Computed values

DFT-PBEsol run on Zn3LaAg2 in P6/mmm, no. 191 finished: E_f = -0.3 eV/atom
DFT-r2SCAN run on Bi2Lu3La3O6 in Cm, no. 8 finished: E_f = -3.0 eV/atom
PET-MAD-S 1.6 (machine-learned potential) run on Au2KCs3AsP in Pm, no. 6 finished: E_f = -0.6 eV/atom
DFT-PBEsol run on SnCoSi in F-43m, no. 216 finished: E_f = -0.2 eV/atom
DFT-r2SCAN run on Ga4InP3As2 in I-4m2, no. 119 finished: E_f = -0.5 eV/atom
DFT-r2SCAN run on InGaPBi in P2221, no. 17 finished: E_f = -0.1 eV/atom
SOGGA run on PbCd5Te5S in R3 finished: E_f = -0.3 eV/atom
DFT-PBEsol run on CdZn2O3 in Immm, no. 71 finished: E_f = -0.7 eV/atom
DFT-PBEsol run on In3BNSb3 in R3m finished: E_f = 0.4 eV/atom
DFT-PBEsol run on BaAgAuSiSe4 in C2 finished: E_f = -0.7 eV/atom
rVV10 run on P2Se in P21/m, no. 11 finished: E_f = 0.0 eV/atom
DFT (LDA) run on SnZn3CdO6 in R3m, no. 160 (remark: doubtful: it includes the strain energy of another functional's geometry) finished: E_f = -1.6 eV/atom